DFT results

Crystal & System & Method & Shortest bond length Cu-Cu [Å] & Longest bond length Cu-Cu [Å] & Bond length Cu-Ga (to the adsorbate) [Å] \\
\hline
bare Cu(111) slab & surface Cu atom (bonded to 9 Cu, and to Ga of the adsorbate; level with the adsorbate-free surface's top heavy atom; one of 3 alike) beside intact adsorbed GaEt3, coverage 1.14 per nm² & r2SCAN+rVV10 & 2.52 & 2.53 & 2.68 \\